{"formula": "Cd4Te3Se", "sg": "P-43m, no. 215", "case": "under biaxial strain of -3% in the (111) plane", "xc": "PBE+D3(BJ)", "V/N [Å3/atom]": 32.4}
{"formula": "Hf5CN4", "sg": "R-3m, no. 166", "case": "ε = +1.5% along [1-100], all other strain components zero", "xc": "GGA-PBE", "DOS within ~0.2 eV of EF [states/eV per atom]": 0.304, "E(ε) − E(0) [meV/atom]": 3.609, "σ (uniaxial, tension positive) [GPa]": 6.577}